Simulation summary

1. K5Ag3F12 in P-1: DFT (r2SCAN) net magnetic moment 0.00 μB per atom
2. Ba2FeRuO6 in I4/mmm: r²SCAN+U net magnetic moment 0.00 μB per atom
3. NaY2NbO6 in R3, #146: r²SCANh net magnetic moment 0.00 μB per atom
4. KPt4P in C2/m: DFT (r2SCAN) net magnetic moment 0.00 μB per atom
5. Na2LiCuTe2 in Ibam, #72: DFT (PBE) net magnetic moment 0.00 μB per atom
6. Ba3CdGa2Si3 in P-62m, #189: DFT (r2SCAN) net magnetic moment 0.05 μB per atom
7. Mg7Rh in Im-3m, #229: DFT (r2SCAN) net magnetic moment 0.00 μB per atom
8. Sr2CuFeO6 in P4/mmm: DFT (r2SCAN) net magnetic moment 0.00 μB per atom